DFT results

DFT-HSE06 run on MgZn₃SSe₃ in Cm, (0 1 0) slab, film thickness 4.0 Å finished: ionization energy = 6.8 eV
DFT-HSE06 run on Zn2TaN3 in Cmc21, (100) surface, 4.9 Å film finished: ionization energy = 6.0 eV
rev-vdW-DF2 run on Si₂GeSn in Ama2, (1 0 0) slab, H-passivated thin film, t = 12.1 Å finished: ionization energy = 4.6 eV
DFT-HSE06 run on Ga₃Al₂P₂Sb₃ in R3m, (112̄0) slab, film thickness 6.2 Å finished: ionization energy = 5.4 eV
DFT-PBEsol run on MgCd₃S₂Se₂ in R3m, (112̄0) slab, film thickness 4.2 Å finished: ionization energy = 6.0 eV
vdW-DF-C09 run on double perovskite La₂ZnIrO₆, (0 1 0) slab, film thickness 5.7 Å finished: ionization energy = 4.4 eV
DFT-HSE06 run on CdHgZn₂Te₄ in Cm, (0 1 0) slab, film thickness 6.6 Å finished: ionization energy = 5.8 eV
HSE12s run on InGa₂TeSe₂ in Cm, atomically thin sheet, 2L (remark: doubtful) finished: ionization energy = 5.6 eV
r2SCAN+D4 run on SrIn₂I₄ in C2/m, (0 0 1) slab, film thickness 16.4 Å finished: ionization energy = 5.5 eV
DFT-r2SCAN run on KCuTe in P63/mmc, (11-20) surface, 8.8 Å film finished: ionization energy = 4.2 eV
DFT-PBEsol run on RbAgHgSe2 in C2/m, (010) surface, 6.6 Å film finished: ionization energy = 4.3 eV
DFT-PBEsol run on cotunnite HfO2 in Pnma, (010) surface, 6.6 Å film finished: ionization energy = 7.9 eV